First-principles data

Calculations on the band of the rock of CH2 bonded to C and N (mixed with the rock of CH3 bonded to C; one mode per cell) at the reacting site before the step (O)2Hf(NEtMe)2* + H2O → (O)2Hf(NEtMe)(OH)* + HNEtMe (earlier: Hf(NEtMe)4 binds at O-H and loses NEtMe as HNEtMe, then the grafted group loses NEtMe as HNEtMe to another O-H) on amorphous SiO2 with 4.1 OH per nm² (1.5 nm² cell) with PBEsol (remark: not checked against measurements; one small patch, and a learned potential made the glass) yield an infrared intensity per cell for polarization perpendicular to the surface of 0.5 km/mol. Calculations on the band of the Ge-Si stretch of SiH3 bonded to Ge (one mode per cell) at the reacting site after the step SiH4(g) → SiH3* + H* (at neighbouring atoms of two dimers in one row (bare Ge and bare Ge)) on Si(001)-2×1 surface without adsorbates (A_cell = 2.4 nm²) with PBEsol (remark: not checked against measurements; the product may have lower forms; rough, from few k-points) yield an in-plane IR intensity per cell (x + y) of 0.7 km/mol.